First-principles data

Task: estimate the HSE06 result for interstitial Ga in InGaZnO4 (P2/m) (Ga and Zn ordered in rows, charge +2, spin 1/2, about Cs symmetry, nucleus: Zn with 5 O at 1.93 to 2.14 Å, 4.81 Å from the atom with the most spin, mean of 2 alike) (remark: this charge is never the stable one; the isotropic part lacks core polarization).
Answer: ⁶⁷Zn isotropic hyperfine interaction A_iso 7.67 MHz and axial component (A∥ − A_iso)/2 of the ⁶⁷Zn hyperfine tensor 0.27 MHz

Task: estimate the r2SCAN+rVV10 result for the band of the Si-O stretch of OH bonded to Si (mixed with the motion of the slab's own bonds; bend of OH bonded to Si; one mode per cell) at the reacting site after the step O-H* + SiHCl3 → O-SiHCl2* + HCl on a-SiO2 (4.1 OH/nm²) (1.5 nm² surface cell) (remark: one small patch, and a learned potential made the glass; the product may have lower forms; less sure, as it couples to atoms that were held).
Answer: relative weight of the specified vibration in the band 43 %

Task: estimate the HISS result for the (C_Si–Zn_Si) defect complex in diamond cubic Si (Fd-3m, #227) (total magnetic moment 2 μB for q = 0 and 1 μB for q = -1) (remark: the spin is unsure; from an extrapolated curve; such barriers missed their lab check, and real ones can be far lower).
Answer: classical barrier for electron capture at charge state 0 (configuration-coordinate diagram) 0.46 eV and classical barrier for hole capture at charge state -1 (configuration-coordinate diagram) 0.17 eV

Task: estimate the HSE06 ΔSCF on r2SCAN geometries result for F on O's site next to N on O's site in monoclinic HfO2 (P21/c) (charge 0, on the O site with 3 Hf at 2.04 to 2.14 Å and the O site with 4 Hf at 2.14 to 2.25 Å, atom: F with 3 Hf at 2.11 to 2.31 Å, 3 O at 2.53 to 2.71 Å and 1 N at 2.54 Å, part of the defect) (remark: such values missed their lab check, which had only other elements).
Answer: F 1s binding energy minus that of fluorine substituting for oxygen in charge state +1 -0.47 eV